r2SCAN+rVV10 run on amorphous SiO2 with 4.1×10¹⁴ OH/cm², tetrakis(ethylmethylamido)hafnium adsorbed on a full inhibitor layer of acetic acid (bound by AcOH + OH* → C2H3O2* + H2O; 3.4 per nm²), less one molecule per cell,, A = 1.45 nm² per cell (remark: one patch of a glass that a learned potential made; the slab has a lower form) finished: closest Hf···O contact, Hf of the molecule to O of an inhibitor = 2.36 Å, precursor Hf height above the top non-hydrogen atom of the undisturbed layer = 0.9 Å, q_Bader of the adsorbed molecule = 0.07 e